DFT results

Calculations on one NO molecule on free-standing monolayer h-BN with a triangular nine-atom hole (six B and three N) whose 9 rim atoms each carry one H (at the transition state for passing through) with r2SCAN+rVV10 (remark: within the noise) yield an ω_harm of the guest (3rd highest mode, frozen sheet) of 90 1/cm, a 4th highest normal-mode frequency of the guest in the harmonic, frozen-sheet approximation of 29 1/cm and a harmonic wavenumber of the guest with the sheet held still (5th highest mode, negative if imaginary) of -54 cm-1. Calculations on one He atom on free-standing monolayer h-BN with a six-atom hole (one ring) whose 6 rim atoms each carry one H (at the transition state for passing through) with r2SCAN+rVV10 yield an ω_max of the guest (harmonic, fixed sheet) of 394 1/cm, an ω_harm of the guest (2nd highest mode, fixed sheet) of 377 1/cm and an imaginary wavenumber along the reaction path (frozen sheet) of 215 1/cm.